Calculated properties

LAK ΔSCF on r2SCAN geometries gives a Ta atom (bonded to 1 O at 1.85 Å and 5 N at 2.06 to 2.31 Å; in the electrode's outer plane) in a stack of amorphous Al2O3 between TaN(001) electrodes with 4.8 more O per nm² (remark: atoms' shifts narrowly missed their lab check; one small model of the interface; the stack has a lower, rebuilt form) a difference of the Ta 4f binding energy from that of gaseous TaF5 (the solid's counted from the Fermi level, and the gas's from the vacuum level) of -10.81 eV and a core-level Ta 4f binding-energy shift (relative to the mean line inside the electrode) of 0.83 eV. PBEsol ΔSCF on r2SCAN geometries predicts that the mean line of the regular Ta atoms inside the electrode in a stack of metal-insulator-metal stack (amorphous HfO2, TaN(001) electrodes, O excess of 4.8 atoms/nm²) (remark: one small model of the interface; the stack has a lower, rebuilt form) has a difference of the Ta 4f binding energy from that of gaseous TaF5 (the solid's counted from the Fermi level, and the gas's from the vacuum level) of -11.39 eV.